KIn(TeO3)2 [Pnma] by r2SCAN → max. polar LO freq. 813 1/cm
Mg2InSbN4 [Pmn21] by r2SCAN → max. polar LO freq. 736 1/cm